First-principles data

| Compound | Space group | Functional | Result |
|---|---|---|---|
| AlInMnS$_4$ | I$\bar{4}$, no. 82 | r2SCAN meta-GGA | average spin moment per Mn atom including induced moments 5 μB |
| Y2ScCrS6 | P21/c | r2SCAN meta-GGA | Bader partial charge averaged over Y sites 2.05 e; Bader partial charge averaged over Sc sites 1.86 e; Bader partial charge averaged over Cr sites 1.44 e; Bader partial charge averaged over S sites -1.23 e |
| BaCuTaS4 | P21/m | r2SCAN+rVV10 | electron effective mass perpendicular to the bc plane 0.50 m_e; electron m* (∥ b) 1.4 m_e; m$_e$*[001] 4.5 m_e |
| MoTl$_3$F$_7$ | Cm, no. 8 | r2SCAN+U | modulus of the Mo atomic spin moment with SO coupling 1.17 μB; net spin moment with SOC 2.00 μB per formula unit |